DFT results

MACE-MPA-0 (machine-learned potential) gives Pt2PdSe6 in P-31c (remark: doubtful: it includes the strain energy of another functional's geometry) an enthalpy of formation of -0.34 eV/atom.

EAM (force field) gives Fe5Co2Pt in #160 an arithmetic mean of the Voigt and Reuss shear moduli of 83.46 GPa, an E_Hill of 222.1 GPa, an elastic tensor component C11 of 365.6 GPa, an elastic tensor component C12 of 160.5 GPa, an elastic tensor component C13 of 129.9 GPa and an elastic tensor component C33 of 394.1 GPa.

PBEsol gives AgBiTe2 in #166 (initial space group P-3m1) an enthalpy of formation of -0.14 eV/atom.

HSE06+D3(BJ) predicts that HfZrI4Cl2 in C2 (+2% biaxial strain in the (001) plane, other dimensions held) has a calculated Eg (direct) of 0.747 eV.

LAK predicts that MgRuCuZn in #47 (+3.6% isotropic strain within the (001) plane) has a near-Fermi-level density of states (DOS, window half-width ≈ 0.2 eV) of 0.455 states/eV per atom and a ⟨vF⟩ of 4.174 10⁵ m/s.

r²SCAN+SOC gives Ta5W2 in #12 (-1.5% isotropic strain within the (001) plane) a near-Fermi-level density of states (DOS, window half-width ≈ 0.2 eV) of 0.885 states/eV per atom.

SOGGA gives Ir5GaAl4 in P4/mmm an average volume per atom of 13.4 Å³/atom.

evGW0@r²SCAN predicts that Ca3Ga2O6 in #139 has a median photon energy of the optical transitions of 10.93 eV.